Calculated properties

DFT-r2SCAN run on Li2PbBeO4 [I-4] finished: valence-band separation E_v1 − E_v2 = 0.00 eV
r²SCAN+rVV10 run on Ba3As2 (barium arsenide) [R-3c] finished: valence-band separation E_v1 − E_v2 = 0.00 eV